BaSnZr2O6 in Cmcm by MACE-MPA-0 (machine-learned potential) (remark: without LO-TO splitting) → highest zone-center phonon frequency 736 cm⁻¹
GaAlP$_{2}$ in P3m1 by GFN1-xTB (tight binding) (remark: without LO-TO splitting) → highest zone-center phonon frequency 393 cm⁻¹
AgCuSn$_{2}$ in Pnnm by WC (remark: without LO-TO splitting) → highest zone-center phonon frequency 231 cm⁻¹
SrReH$_{9}$ in P6$_{3}$/mmc by DFT-PBE (remark: without LO-TO splitting) → highest zone-center phonon frequency 2096 cm⁻¹